tetragonal IrK3B in P4/nmm, no. 129 was studied in r2SCAN, for the best-conducting or the mean polarisation, where its Epl of the lowest plasmon mode (best-conducting or average polarization) equals 2.67 eV. tetragonal IrLaSr4 in I4/m, no. 87 was studied in r2SCAN, for the best-conducting or the mean polarisation (remark: above a zero of ε1 at 0.50 eV that is too damped to count), where its Epl of the lowest plasmon mode (best-conducting or average polarization) equals 9.22 eV. Within r2SCAN, for the best-conducting or the mean polarisation, trigonal Al5ScN5 in P3m1, no. 156 (remark: above a zero of ε1 at 1.31 eV that is too damped to count) is found to have an Epl of the lowest plasmon mode (best-conducting or average polarization) of 12.09 eV. trigonal Ti3Mg3O2N4 in P-3m1, no. 164 was studied in r2SCAN, for the best-conducting or the mean polarisation, where its Epl of the lowest plasmon mode (best-conducting or average polarization) equals 1.84 eV.